orthorhombic Ca3AsN (100) was studied in r²SCAN+rVV10, where its γ_surf equals 1.01 J/m².
Within DFT-r2SCAN, the (111) surface of Y2Ni2In (space group Cmmm) (no spin) is found to have a γ_surf of 1.23 J/m².
Co1 Fe4 V1 (001) (space group P4/mmm) was studied in DFT-r2SCAN, where its γ_surf equals 2.92 J/m².
Within DFT-r2SCAN, Sc2 Si2 Zn1 (001) (space group C2/m) is found to have a γ_surf of 1.31 J/m².
Be1 O7 Si2 Sr2 (110) (space group P-42_1m) was studied in DFT-r2SCAN, where its γ_surf equals 1.19 J/m².
Within DFT-r2SCAN, In1 O6 Y3 (21-31) (space group R-3) is found to have a γ_surf of 1.34 J/m².
Within DFT-r2SCAN, the (110) surface of Ho2Ni5B4 (space group C2/m) (no spin) is found to have a γ_surf of 1.83 J/m².
Ag2 Ca1 Zn3 (11-21) (space group P6/mmm) was studied in DFT-r2SCAN, where its γ_surf equals 0.97 J/m².
Within DFT-r2SCAN, In1 Na3 S3 (001) (space group C2/c) is found to have a γ_surf of 0.34 J/m².
Within DFT-r2SCAN, Ga1 Mg2 Pt2 (010) (space group C2/c) is found to have a γ_surf of 1.21 J/m².
Co2 Fe5 (10-10) (space group R-3m) was studied in r²SCAN+rVV10, where its γ_surf equals 3.19 J/m².
Al4 Ca1 (101) (space group I4/mmm) was studied in DFT-r2SCAN, where its γ_surf equals 0.85 J/m².